PrCu3Ru4O12 (space group Im-3) / r2SCAN meta-GGA (remark: metallic, and in good metals electrons carry most of the heat) / K/G 2.57 / longitudinal acoustic velocity 6.96 km/s / transverse elastic wave velocity v$_{t}$ 3.52 km/s / average sound speed v$_{avg}$ 3.95 km/s / T$_{Debye}$ 539 K / minimum lattice contribution to the thermal conductivity 1.6 W/m·K
tetragonal V$_{2}$CoIr$_{2}$CuAl$_{2}$ (space group P$\bar{4}$m2) / r2SCAN meta-GGA / density of states at the Fermi level 0.28 per eV per atom
tetragonal Sc$_{2}$Ir$_{5}$GaSi$_{2}$ (space group P4/mbm) / r2SCAN meta-GGA / mean Bader effective charge Q$_{B}$ of Sc 1.72 e / mean Bader effective charge Q$_{B}$ of Ir -1.36 e / mean Bader effective charge Q$_{B}$ of Ga 0.64 e / mean Bader effective charge Q$_{B}$ of Si 1.36 e
monoclinic C$_{11}$H$_{13}$N$_{2}$O$_{5}$PZn (space group P2$_{1}$) / r2SCAN+rVV10 / elastic modulus c$_{11}$ 45.7 GPa / elastic modulus c$_{12}$ 19.0 GPa / elastic modulus c$_{13}$ 4.0 GPa / elastic modulus c$_{22}$ 30.4 GPa / elastic modulus c$_{23}$ 6.5 GPa / elastic modulus c$_{33}$ 38.4 GPa
YZrSbO6 (space group P-31c) / r2SCAN meta-GGA / hole eff. mass (ab plane) 9.5 m_e / m*$_{h}$,∥c 2.7 m_e
orthorhombic Co$_{5}$IrAl$_{6}$ (space group Cmmm) / r2SCAN meta-GGA / bulk modulus 182 GPa
cubic YRhPtZn (space group F$\bar{4}$3m) / r2SCAN meta-GGA / 4d orbital population per Y atom (occupied states) 2.3 / centre of gravity of the occupied Y 4d states with respect to the Fermi energy -3.33 eV / 4d orbital population per Rh atom (occupied states) 8.6 / centre of gravity of the occupied Rh 4d states with respect to the Fermi energy -2.34 eV / 5d orbital population per Pt atom (occupied states) 9.1 / centre of gravity of the occupied Pt 5d states with respect to the Fermi energy -3.72 eV
Sr5InAl5 (space group P-6m2) / r2SCAN meta-GGA / Re(ε) at 633 nm -0.54 / imaginary relative permittivity (2nk) at 633 nm 17
rhombohedral GeV(BO$_{3}$)$_{2}$ (space group R$\bar{3}$) / r2SCAN+U / E$_{hull}$ 38 meV per atom / ρ$_{calc}$ 4.46 g/cm³
Nb6MoRh (space group I4/mmm) / r2SCAN meta-GGA / bare Drude plasma energy 5.74 eV / lowest bare plasma energy over all polarisations 4.73 eV / lowest plasmon energy ħω_pl 10.76 eV / plasmonic FOM (−Re ε/Im ε) at 633 nm 0.30 / α$_{s}$ (opaque sample) 32 % / T$_{vis}$ of a 10 nm film 16 %
tetragonal La$_{2}$MgBi$_{4}$ (space group P$\bar{4}$m2) / r2SCAN+rVV10 / d$_{NN}$(Mg–Bi) 2.92 Å / shortest Bi–Bi bond length 3.17 Å / d$_{NN}$(La–Bi) 3.36 Å
monoclinic Rb$_{2}$TlPaTe$_{4}$ (space group P2/m) / r2SCAN+rVV10 / 4p orbital population per Rb atom (occupied states) 6.0 / band center ε_4p − E$_{VBM}$ of occupied Rb states -11.51 eV / 6s orbital population per Tl atom (occupied states) 1.9 / band center ε_6s − E$_{VBM}$ of occupied Tl states -4.38 eV / 6p orbital population per Tl atom (occupied states) 1.2 / 6d orbital population per Pa atom (occupied states) 2.8
orthorhombic MgIr$_{2}$B$_{2}$ (space group Fddd) / r2SCAN meta-GGA / 5d-projected local density of states at the Fermi level per eV per iridium atom 0.088 / 2p-projected local density of states at the Fermi level per eV per boron atom 0.076
triclinic C$_{32}$H$_{34}$N$_{2}$O$_{2}$S$_{2}$ (space group P$\bar{1}$) / r2SCAN+rVV10 / average Bader volume of C 9.2 Å³ / average Bader volume of H 6.8 Å³ / average Bader volume of O 17.6 Å³ / average Bader volume of N 11.1 Å³ / average Bader volume of S 24.2 Å³
lithium cerium uranium sulfide Li3Ce2US6 (space group C2/m) / r2SCAN shifted to the HSE06 gap / refractive index along the b axis at 589 nm 2.04 / index of refraction along a at a wavelength of 589 nm 2.09 / n(589 nm, E ⊥ ab) 2.39
tetragonal Au$_{5}$InGe (space group P4/mmm) / r2SCAN meta-GGA / Re(ε) at 633 nm -15 / imaginary relative permittivity (2nk) at 633 nm 15
cubic AuTi$_{2}$S$_{4}$ (space group Fd$\bar{3}$m) / HSE06 hybrid DFT / magnitude of the largest Ti magnetic moment within atomic spheres 0.72 Bohr magnetons
trigonal SrMnIrO$_{6}$ (space group P312), 193Ir Mössbauer spectroscopy / r2SCAN meta-GGA / δ$_{IS}$ (Ir, rel. to Ir metal) 0.83 mm/s
orthorhombic K$_{2}$NaCdBr$_{5}$ (space group Cmc2$_{1}$) / r2SCAN+rVV10 / mean Bader effective charge Q$_{B}$ of K 0.85 e / mean Bader effective charge Q$_{B}$ of Na 0.87 e / mean Bader effective charge Q$_{B}$ of Cd 1.04 e / mean Bader effective charge Q$_{B}$ of Br -0.72 e
monoclinic RbMn(SO$_{4}$)$_{2}$ (space group C2/m) / HSE06 hybrid DFT / calculated bandgap 3.1 eV
monoclinic CDP (space group P2$_{1}$/m) / r2SCAN meta-GGA / density of states effective mass for electrons 0.48 m_e / CB effective density of states at 300 K 8.2e+18 cm⁻³ / CB1–CB2 separation 1.67 eV / hole mass 6.6 m_e / valence-band density-of-states effective mass 8.1 m_e / effective density of states in the valence band at 300 K 5.8e+20 cm⁻³
Ti4CrC5 (space group R-3m) / r2SCAN meta-GGA / average Bader volume of Ti 7.7 Å³ / average Bader volume of Cr 7.9 Å³ / average Bader volume of C 11.9 Å³
triclinic C$_{30}$H$_{16}$CuN$_{6}$O$_{2}$ (space group P$\bar{1}$) / HSE06 hybrid DFT / calculated bandgap 0.5 eV
monoclinic C$_{10}$H$_{22}$N$_{4}$O$_{10}$ (space group C2) / r2SCAN+rVV10 shifted to the HSE06 gap / refractive index along the b axis at 589 nm 1.56 / principal refractive index at 589 nm (axis close to the bc-plane normal) 1.71 / n(589 nm) at 5° from c 1.76